CdI2-type HfS<sub>2</sub>, point defect Mn<sub>i</sub>
functional: r2SCAN+rVV10
Bader charge of the Mn atom in charge state +2: 1.32 e
Bader charge of the Mn atom in charge state +1: 1.21 e

(10-14) MnCl<sub>2</sub>, top Mn atom (originally bonded to 5 Cl) carrying 2 HCOO (the surface has 2 Cl fewer), 1.58 nm² slab cell
functional: r2SCAN+rVV10
Bader charge on Mn: 1.46 e
total ligand charge by Bader partitioning: -1.57 e
outward shift of the Mn atom: 0.08 angstrom
shortest Mn–surface bond length: 2.37 angstrom
no. of Mn-surface bonds left: 3

luzonite Ga<sub>0.75</sub>Al<sub>0.25</sub>As in P-43m, #215, point defect Mn<sub>Ga</sub>, chemically ordered alloy
functional: r2SCAN
Bader charge of the Mn atom in charge state 0: 0.94 e
Bader charge of the Mn atom in charge state -1: 0.94 e

cubic Sc2O3 in Ia-3, Mn on Sc's site, on the 8a site with 6 O neighbours at a mean 2.12 Å
functional: r2SCAN
Bader charge of the Mn atom in charge state +1: 2.01 e
Bader charge of the Mn atom in charge state 0: 1.82 e
Bader charge of the Mn atom in charge state -1: 1.52 e